When the elementary step Mo(NH2)Br2* → Mo(NH)Br2* + H* on β-Mo2N(001) (Mo/N termination) is calculated with rev-vdW-DF2, the breaking N-H bond distance at the TS is 1.44 Å, the rigid-slab imaginary frequency at the first-order saddle point, given as a positive number is 1280 cm-1, the net QTAIM charge on the adsorbate in the transition state is -0.83 e and the ZPE correction to Ea,fwd is -0.24 eV.